r2SCAN+rVV10 shifted to the HSE06 gap predicts that beta-K2Hg3Ge2S8 has a long-wavelength refractive index of 2.29, an electronic dielectric constant of 5.26, a real part of the complex refractive index at 589 nm of 2.42, a long-wavelength refractive-index anisotropy of 0.269, a 589 nm birefringence of 0.305 and a direct optical absorption onset E_onset at 1 μm⁻¹ of 3.24 eV.
r2SCAN+U shifted to the HSE06 gap predicts that MnTiO3 (space group Cmcm) has a long-wavelength refractive index of 1.88, an electronic dielectric constant of 3.52, a real part of the complex refractive index at 589 nm of 1.93, a long-wavelength refractive-index anisotropy of 0.160, a 589 nm birefringence of 0.171 and a Vd of 25. Experimentally, MnTiO3 (pyrophanite) has a refractive index of 2.48 (at 589 nm, anisotropic crystal). Experimentally, MnTiO3 (pyrophanite, R-3) has a size of the birefringence of 0.27 (at 589 nm).
r2SCAN+rVV10 shifted to the HSE06 gap gives CsSrAsS4 (space group P21/m) a long-wavelength refractive index of 2.07, an electronic dielectric constant of 4.27, a real part of the complex refractive index at 589 nm of 2.14, a long-wavelength refractive-index anisotropy of 0.057, a 589 nm birefringence of 0.071 and a Vd of 18.
r2SCAN shifted to the HSE06 gap gives BaGd2ZnO5 (space group Pnma) a long-wavelength refractive index of 2.03, an electronic dielectric constant of 4.10, a real part of the complex refractive index at 589 nm of 2.06, a long-wavelength refractive-index anisotropy of 0.020, a 589 nm birefringence of 0.022 and a Vd of 39.
r2SCAN shifted to the HSE06 gap predicts that Na3(SeO4)F (space group P-43m) has a long-wavelength refractive index of 1.54, an electronic dielectric constant of 2.37, a real part of the complex refractive index at 589 nm of 1.55, a Vd of 55, a direct optical absorption onset E_onset at 1 μm⁻¹ of 6.44 eV and a theoretical absorption onset relative to the band gap of 0.23 eV.
r2SCAN+rVV10 shifted to the HSE06 gap gives C23H16O (space group P-1) a long-wavelength refractive index of 1.89, an electronic dielectric constant of 3.58, a real part of the complex refractive index at 589 nm of 1.98, a long-wavelength refractive-index anisotropy of 0.298, a 589 nm birefringence of 0.368 and a Vd of 13.
r2SCAN shifted to the HSE06 gap predicts that LiHoS2 (space group R-3m) has a long-wavelength refractive index of 2.31, an electronic dielectric constant of 5.35, a real part of the complex refractive index at 589 nm of 2.42, a long-wavelength refractive-index anisotropy of 0.093, a 589 nm birefringence of 0.114 and a Vd of 16.
r2SCAN+U shifted to the HSE06 gap gives SrFeSbO5 (space group C2/c) a long-wavelength refractive index of 1.89, an electronic dielectric constant of 3.58, a real part of the complex refractive index at 589 nm of 1.94, a long-wavelength refractive-index anisotropy of 0.074, a 589 nm birefringence of 0.083 and a Vd of 27.